{"formula": "Ti3CN2", "sg": "Immm", "xc": "r2SCAN", "resistivity at 300 K of a square wire 8 nm wide in r2SCAN, with any correction for spin-orbit coupling [μΩ cm]": 18.9, "Drude lifetime of the electrons at 300 K in r2SCAN, with any correction for spin-orbit coupling [fs]": 8.1, "phonon-limited resistivity at 77 K by Ziman's formula in r2SCAN, with any correction for spin-orbit coupling [μΩ cm]": 0.80, "plasma energy in r2SCAN, with any correction for spin-orbit coupling [eV]": 6.28, "rise of the phonon-limited resistivity with temperature at 300 K in r2SCAN, with any correction for spin-orbit coupling [% per K]": 0.479, "ratio of the highest to the lowest resistivity by direction in r2SCAN, with any correction for spin-orbit coupling": 1.39}
{"formula": "YO", "sg": "R-3m", "xc": "r2SCAN", "resistivity at 300 K of a square wire 8 nm wide in r2SCAN, with any correction for spin-orbit coupling [μΩ cm]": 59.9, "Drude lifetime of the electrons at 300 K [fs]": 27.5, "phonon-limited resistivity at 77 K by Ziman's formula in r2SCAN, with any correction for spin-orbit coupling [μΩ cm]": 6.57, "plasma energy in r2SCAN [eV]": 2.08, "rise of the phonon-limited resistivity with temperature at 300 K in r2SCAN, with any correction for spin-orbit coupling [% per K]": 0.372, "ratio of the highest to the lowest resistivity by direction in r2SCAN, with any correction for spin-orbit coupling": 12.33}
{"formula": "LaPd5", "sg": "Cmmm", "xc": "r2SCAN", "resistivity at 300 K of a square wire 8 nm wide in r2SCAN, with any correction for spin-orbit coupling [μΩ cm]": 35.6, "Drude lifetime of the electrons at 300 K in r2SCAN, with any correction for spin-orbit coupling [fs]": 30.2, "phonon-limited resistivity at 77 K by Ziman's formula in r2SCAN, with any correction for spin-orbit coupling [μΩ cm]": 2.23, "plasma energy in r2SCAN, with any correction for spin-orbit coupling [eV]": 3.79, "rise of the phonon-limited resistivity with temperature at 300 K in r2SCAN, with any correction for spin-orbit coupling [% per K]": 0.347, "ratio of the highest to the lowest resistivity by direction": 1.11}
{"formula": "TiVC2", "sg": "R-3m", "xc": "r2SCAN", "resistivity at 300 K of a square wire 8 nm wide in r2SCAN, with any correction for spin-orbit coupling [μΩ cm]": 38.9, "Drude lifetime of the electrons at 300 K in r2SCAN, with any correction for spin-orbit coupling [fs]": 7.5, "phonon-limited resistivity at 77 K by Ziman's formula in r2SCAN, with any correction for spin-orbit coupling [μΩ cm]": 1.88, "plasma energy in r2SCAN, with any correction for spin-orbit coupling [eV]": 4.84, "rise of the phonon-limited resistivity with temperature at 300 K in r2SCAN, with any correction for spin-orbit coupling [% per K]": 0.464, "ratio of the highest to the lowest resistivity by direction in r2SCAN, with any correction for spin-orbit coupling": 1.17}